DFT (PBEsol) gives a Ni-for-Cu substitution (NiCu) in cubic NbCu2 (Fd-3m, no. 227) (1 of 16 replaced) an a of 6.830 Å, an average of the 6 shortest interatomic distances from the doping site of 2.422 Å and a change in average atomic volume of -0.375 %.
DFT (PBE) predicts that the (110) surface of TiVSi4 (F222) (8.1 Å film) has a work function of 4.13 eV.
DFT (PBE) gives orthorhombic K2ZnTe2 (Ibam, no. 72) a crystal density of 3.594 g/cm^3, a nearest-neighbor distance averaged over all atoms of 3.052 Å, an a of 7.367 Å, a unit-cell edge length b of 14.19 Å, a c of 7.048 Å and an average distance d_avg from Zn to the 4 nearest atoms of 2.725 Å.
DFT (PBEsol) gives a (111)-oriented film of PtSn2 (ca. 11 Å thick, outermost tin exchanged for indium) a work function of 4.21 eV.
DFT (PBEsol) predicts that a Se-for-F substitution (SeF) in hexagonal H4PF (P6_3mc, no. 186) (1 of 6 replaced) has a net spin magnetic moment per cell of 1 μ_B.
DFT (PBE) predicts that trigonal SnC3Si12 (P3m1, no. 156) (remark: doubtful: it includes the strain energy of another functional's geometry) has an enthalpy of mixing ΔH_mix from the P3m1 end members SnSi3 and CSi3 of 40.62 meV per atom.
DFT-LDA gives a neutral N vacancy in willemite-II Si3N4 (I-43d) (28-atom cell) a calculated width of the largest electronic gap close to EF of 1.847 eV and a calculated highest occupied to lowest unoccupied eigenvalue gap of 0.000 eV. When undoped Si3N4 (amorphous) is measured, the band gap is 5.0 eV (approximate value).
DFT (PBE) gives the (100) surface of PbSnS2 (C2/m) (14.4 Å film) an EA of 4.09 eV.
DFT-LDA gives rhombohedral Cu3TaSeS3 (R3m, no. 160) (remark: doubtful: it includes the strain energy of another functional's geometry) an enthalpy of mixing ΔH_mix from the P-43m end members Cu3TaS4 and Cu3TaSe4 of -4.392 meV per atom.
HSE06 hybrid DFT gives cubic BAs(110) (F-43m, no. 216) (20.4 Å thin film) an EA of 4.46 eV.
rev-vdW-DF2 gives monoclinic Hf5ZrN6(100) (C2/m, no. 12) (13.5 Å thin film) (remark: doubtful) a density of electronic states g(E) within roughly 0.2 eV on either side of the Fermi level of 0.314 states/eV per atom.
DFT (PBEsol) predicts that trigonal CoIr2(0001) (P-3m1, no. 164) (19.1 Å thin film) has a density of electronic states g(E) within roughly 0.2 eV on either side of the Fermi level of 1.268 states/eV per atom, a near-EF spin polarization of -13.11 % and a largest atomic spin magnetic moment of 1.504 μ_B.
optB88-vdW predicts that SnPtS4 (C2/m) (remark: doubtful) has a directional harmonic mean hole mass ⟨1/mh*⟩⁻¹ of 0.568 mₑ.
HSEsol predicts that orthorhombic TiGeO4(010) (Cmmm, no. 65) (13.0 Å thin film) has an IP of 8.94 eV.
HSE06@PBE predicts that rhombohedral ordered MgGe0.5Si0.5O3 (R3, no. 146) has a calculated width of the largest electronic gap close to EF of 6.205 eV and a calculated highest occupied to lowest unoccupied eigenvalue gap of 6.205 eV.
DFT (PBEsol) predicts that tetragonal VS2(100) (P4_2/mnm, no. 136) (17.0 Å thin film) has a surface energy γ of 0.55 J m-2.
vdW-DF-cx predicts that ferroelectric LiNbO3(11-20) (R3c, no. 161) (10.3 Å thin film) has an EA of 3.90 eV. As measured, LiNbO3 (R3c) has an electron affinity of 1.5 eV.
PET-MAD-S 1.6 (machine-learned potential) predicts that tetragonal RbWN2F (P4/mmm, no. 123) has an elastic stiffness constant C44 of 87.89 GPa and a VRH Poisson's ratio of 0.198.
rVV10 gives a Br-for-Te substitution (BrTe) in tetragonal SnSiTe (P4/nmm, no. 129) (1 of 8 replaced) (remark: doubtful) a substitution energy of -1.28 eV.
DFT-LDA gives zinc blende Sn0.5Ge0.5 a density of electronic states g(E) within roughly 0.4 eV on either side of the Fermi level of 0.042 states/eV per atom, a VRH shear modulus G of 36.84 GPa, an E_VRH of 90.54 GPa, an elastic stiffness constant C11 of 91.53 GPa, an elastic stiffness constant C12 of 37.71 GPa and an elastic stiffness constant C44 of 45.46 GPa.
PET-OMat-S+D3(BJ) (machine-learned potential) predicts that a two-dimensional (2D) nanosheet of trigonal ordered In0.5Ga0.5S (P-3m1, no. 164) (layer number N = 1) has an E_form of -0.57 eV/atom.
DFT (PBE) gives monoclinic Ga2Al2SiO8 (C2/m, no. 12) a conduction-band effective mass of 0.37 mₑ.
PET-OMAD-S (machine-learned potential) predicts that rhombohedral ZrTaC2(11-20) (R-3m, no. 166) (9.6 Å thin film) has a surface energy γ of 3.57 J m-2.
DFT (PBE) predicts that trigonal In2GaP2Sb(11-20) (P3m1, no. 156) (4.3 Å thin film) has an EA of 3.68 eV.